Computed values

rSCAN run on Pd2B (Pnnm), under 4 GPa finished: density of states within about 0.2 eV of the Fermi level = 0.258 states/eV per atom
revTPSS run on Sn5Si3 (P-4m2), +3.38% shear deformation between [110] and [001] finished: density of states within about 0.2 eV of the Fermi level = 0.127 states/eV per atom
r2SCAN+rVV10 run on MgTiFe4 (F-43m) (remark: doubtful) finished: lowest optical phonon at the zone centre (negative if imaginary) = 108.6 cm⁻¹
DFT (PBEsol) run on Mn3Fe3PtCo (P4mm) (remark: doubtful) finished: lattice constant a = 3.534 Å, lattice constant c = 7.088 Å, density = 11.00 g/cm³, mean distance to the nearest neighbour = 2.438 Å, shortest distance from Fe to its first shell of neighbours = 2.438 Å, longest distance from Fe to its first shell of neighbours = 2.592 Å